First-principles data

[HSE06 on r2SCAN geometries] InGaZnO4 in the amorphous phase, H atom (neighbours Ga at 1.56 Å (which has 4 O); nearest O at 2.81 and 2.84 Å) at an O vacancy holding one H (charge -1; as H on metal; the missing O was bonded to 2 Ga and 1 Zn; nearest metals Ga at 1.9 Å, Zn at 2.5 Å, Ga at 2.9 Å, Ga at 3.1 Å and In at 3.6 Å) (remark: such values missed their lab check, which had only other elements; a learned potential made the glass; metals trap two of the electrons, and in HSE06 such forms are almost never as stable as charge +1; includes a lasting rearrangement of the glass): ²H quadrupole coupling C_Q (eQV_zz/h) = 0.075 MHz, electric-field-gradient (EFG) asymmetry η = 0.01
[HSE06 on r2SCAN geometries] a-In-Zn-O (cation ratio In:Zn = 2:1), H atom (of a hydroxyl; nearest O at 0.968 and 2.18 Å; its O has Zn at 1.98 Å (which has 4 O), Zn at 2.15 Å (5 O), In at 2.30 Å (5 O)) at interstitial H (charge -1; as a hydroxyl; nearest metals Zn at 2.3 Å, Zn at 2.5 Å, In at 2.7 Å, In at 2.9 Å and In at 2.9 Å) (remark: such values missed their lab check, which had only other elements; a learned potential made the glass; it may ionize in a larger cell; metals trap two of the electrons, and in HSE06 such forms are almost never as stable as charge +1; includes a lasting rearrangement of the glass): ²H quadrupole coupling C_Q (eQV_zz/h) = 0.294 MHz, electric-field-gradient (EFG) asymmetry η = 0.01
[r²SCAN] amorphous In-Ga-Zn oxide (In:Ga:Zn = 1:3:2), H atom (neighbours Ga at 1.54 Å (which has 3 O), Zn at 2.07 Å (3 O); nearest O at 2.51 and 2.60 Å) at an O vacancy holding two H (charge 0; as two H on metals; the missing O was bonded to 1 In, 1 Ga and 2 Zn; nearest metals Zn at 1.7 Å, Ga at 1.9 Å, Zn at 2.3 Å, In at 2.4 Å and Zn at 3.5 Å) (remark: such values missed their lab check, which had only other elements; a learned potential made the glass): ²H quadrupole coupling C_Q (eQV_zz/h) = 0.081 MHz, electric-field-gradient (EFG) asymmetry η = 0.16
[LAK on r2SCAN geometries] amorphous InGaZnO_x (In/Ga/Zn molar ratio 4/2/3), H atom (neighbours In at 1.88 Å (which has 5 O), Ga at 1.97 Å (4 O), Ga at 2.06 Å (4 O); nearest O at 2.43 and 2.44 Å) at interstitial H (charge -1; as H on metal; nearest metals In at 1.9 Å, Ga at 2.0 Å, Ga at 2.1 Å, Ga at 2.8 Å and Zn at 3.4 Å) (remark: such values missed their lab check, which had only other elements; a learned potential made the glass; usually not the lowest form at this charge): ²H quadrupole coupling C_Q (eQV_zz/h) = -0.038 MHz, electric-field-gradient (EFG) asymmetry η = 0.48
[HSE06 on r2SCAN geometries] amorphous InGaZnO_x (In/Ga/Zn molar ratio 3/1/2), H atom (of a hydroxyl; nearest O at 0.966 and 2.52 Å; its O has In at 2.21 Å (which has 5 O), In at 2.26 Å (6 O), In at 2.37 Å (6 O)) at interstitial H (charge +1; as a hydroxyl; nearest metals Ga at 2.7 Å, In at 2.8 Å, In at 2.8 Å, In at 2.8 Å and Zn at 2.9 Å) (remark: such values missed their lab check, which had only other elements; a learned potential made the glass; includes a lasting rearrangement of the glass): ²H quadrupole coupling C_Q (eQV_zz/h) = 0.306 MHz, electric-field-gradient (EFG) asymmetry η = 0.01
[HSE06 on r2SCAN geometries] amorphous In-Ga-Zn oxide (In:Ga:Zn = 1:1:2), H atom (neighbours In at 1.71 Å (which has 4 O), Zn at 1.84 Å (3 O); nearest O at 2.58 and 2.58 Å; H at 2.23 Å) at an O vacancy holding two H (charge 0; as two H on metals; the missing O was bonded to 2 In and 2 Zn; nearest metals Zn at 2.1 Å, Zn at 2.2 Å, In at 2.2 Å, In at 2.5 Å and Zn at 3.5 Å) (remark: such values missed their lab check, which had only other elements; a learned potential made the glass): ²H quadrupole coupling C_Q (eQV_zz/h) = 0.089 MHz, electric-field-gradient (EFG) asymmetry η = 0.08
[HSE06 on r2SCAN geometries] amorphous InGaZnO_x (In/Ga/Zn molar ratio 2/1/2), H atom (neighbours In at 1.93 Å (which has 4 O), In at 2.05 Å (5 O); nearest O at 2.58 and 2.70 Å) at an O vacancy holding two H (charge 0; as two H on metals; the missing O was bonded to 2 In and 2 Zn; nearest metals In at 2.2 Å, In at 2.2 Å, Zn at 2.6 Å, Zn at 3.1 Å and In at 3.7 Å) (remark: such values missed their lab check, which had only other elements; a learned potential made the glass): ²H quadrupole coupling C_Q (eQV_zz/h) = -0.028 MHz, electric-field-gradient (EFG) asymmetry η = 0.60
[HSE06 on r2SCAN geometries] Ga2O3 in the amorphous phase, H atom (neighbours Ga at 1.55 Å (which has 3 O); nearest O at 2.28 and 2.62 Å) at interstitial H (charge -1; as H on metal; nearest metals Ga at 1.6 Å, Ga at 2.4 Å, Ga at 2.6 Å, Ga at 2.9 Å and Ga at 2.9 Å) (remark: such values missed their lab check, which had only other elements; a learned potential made the glass; the structure isn't a minimum in HSE06; usually not the lowest form at this charge): ²H quadrupole coupling C_Q (eQV_zz/h) = 0.078 MHz, electric-field-gradient (EFG) asymmetry η = 0.09
[HSE06 on r2SCAN geometries] amorphous InGaZnO_x (In/Ga/Zn molar ratio 1/3/6), H atom (neighbours Ga at 1.73 Å (which has 3 O), Zn at 1.85 Å (3 O), Zn at 2.15 Å (3 O); nearest O at 2.68 and 2.75 Å) at an O vacancy holding two H (charge +2; as one H on metal and a hydroxyl; the missing O was bonded to 1 In, 1 Ga and 2 Zn; nearest metals Ga at 1.9 Å, Zn at 2.0 Å, Zn at 2.2 Å, In at 3.1 Å and Ga at 3.5 Å) (remark: such values missed their lab check, which had only other elements; a learned potential made the glass; the sign means little, as η is near 1): ²H quadrupole coupling C_Q (eQV_zz/h) = 0.039 MHz, electric-field-gradient (EFG) asymmetry η = 0.90
[LAK on r2SCAN geometries] a-In-Zn-O (cation ratio In:Zn = 1:1), H atom (neighbours In at 1.95 Å (which has 4 O), In at 1.96 Å (5 O); nearest O at 2.40 and 2.50 Å) at interstitial H (charge -1; as H on metal; nearest metals In at 2.0 Å, In at 2.0 Å, Zn at 2.8 Å, In at 2.9 Å and In at 3.8 Å) (remark: such values missed their lab check, which had only other elements; a learned potential made the glass; usually not the lowest form at this charge; the sign means little, as η is near 1): ²H quadrupole coupling C_Q (eQV_zz/h) = -0.031 MHz, electric-field-gradient (EFG) asymmetry η = 0.94
[HSE06 on r2SCAN geometries] amorphous InGaZnO_x (In/Ga/Zn molar ratio 2/2/1), H atom (of a hydroxyl; nearest O at 0.981 and 2.03 Å; its O has Zn at 2.01 Å (which has 4 O), In at 2.14 Å (6 O), In at 2.54 Å (6 O)) at interstitial H (charge -1; as a hydroxyl; nearest metals Zn at 2.5 Å, In at 2.7 Å, Zn at 2.7 Å, In at 3.0 Å and Ga at 3.1 Å) (remark: such values missed their lab check, which had only other elements; a learned potential made the glass; metals trap two of the electrons, and in HSE06 such forms are almost never as stable as charge +1): ²H quadrupole coupling C_Q (eQV_zz/h) = 0.249 MHz, electric-field-gradient (EFG) asymmetry η = 0.04
[LAK on r2SCAN geometries] amorphous Ga-Zn oxide (Ga:Zn = 5:1), H atom (neighbours Ga at 1.69 Å (which has 3 O), Ga at 1.73 Å (4 O); nearest O at 2.50 and 2.56 Å) at an O vacancy holding two H (charge 0; as two H on metals; the missing O was bonded to 3 Ga; nearest metals Ga at 1.6 Å, Ga at 2.0 Å, Ga at 2.1 Å, Ga at 3.5 Å and Ga at 3.5 Å) (remark: such values missed their lab check, which had only other elements; a learned potential made the glass): ²H quadrupole coupling C_Q (eQV_zz/h) = 0.071 MHz, electric-field-gradient (EFG) asymmetry η = 0.26
[LAK on r2SCAN geometries] amorphous InGaZnO_x (In/Ga/Zn molar ratio 1/1/4), H atom (neighbours Ga at 1.84 Å (which has 3 O), Ga at 1.87 Å (3 O), Zn at 2.01 Å (4 O); nearest O at 2.80 and 2.80 Å) at an O vacancy holding one H (charge +1; as H on metal; the missing O was bonded to 2 Ga and 1 Zn; nearest metals Zn at 1.9 Å, Ga at 1.9 Å, Ga at 1.9 Å, Ga at 3.2 Å and Ga at 3.4 Å) (remark: such values missed their lab check, which had only other elements; a learned potential made the glass): ²H quadrupole coupling C_Q (eQV_zz/h) = -0.037 MHz, electric-field-gradient (EFG) asymmetry η = 0.80
[r²SCAN] amorphous InGaZnO_x (In/Ga/Zn molar ratio 2/1/1), H atom (of a hydroxyl; nearest O at 0.969 and 2.46 Å; its O has Zn at 1.99 Å (which has 4 O), In at 2.23 Å (6 O), In at 2.35 Å (7 O)) at interstitial H (charge -1; as a hydroxyl; nearest metals Zn at 2.3 Å, In at 2.6 Å, In at 2.7 Å, In at 3.0 Å and In at 3.0 Å) (remark: such values missed their lab check, which had only other elements; a learned potential made the glass; it may ionize in a larger cell; metals trap two of the electrons, and in HSE06 such forms are almost never as stable as charge +1): ²H quadrupole coupling C_Q (eQV_zz/h) = 0.292 MHz, electric-field-gradient (EFG) asymmetry η = 0.04